{"formula": "Cd6SSe4Te", "sg": "C2", "case": "(100) surface, 12.9 Å film", "xc": "HSE", "theoretical electronic band gap [eV]": 2.0}
{"formula": "BaZnIn4", "sg": "Cmcm", "case": "(110) surface, 13.5 Å film", "xc": "HSE", "theoretical electronic band gap [eV]": 0.0}
{"formula": "CaIn2TeS3", "sg": "#5", "xc": "HSE", "theoretical electronic band gap [eV]": 2.7}
{"formula": "(001)-oriented Ir2Ni surface", "sg": "#62", "case": "3.9 Å film", "xc": "HSE", "theoretical electronic band gap [eV]": 0.0}
{"formula": "NbF4", "sg": "#139", "case": "two-dimensional structure, 1 layer", "xc": "HSE06+D3(BJ)", "theoretical electronic band gap [eV]": 0.0}
{"formula": "(100)-oriented Hf3NbCN2 surface", "sg": "#107", "case": "9.0 Å film", "xc": "HSE", "theoretical electronic band gap [eV]": 0.0}
{"formula": "(110)-oriented Co2Pt surface", "sg": "#139", "case": "9.3 Å film", "xc": "HISS", "theoretical electronic band gap [eV]": 0.0}
{"formula": "V3W3Ge2", "sg": "R32", "xc": "HSE", "theoretical electronic band gap [eV]": 0.0}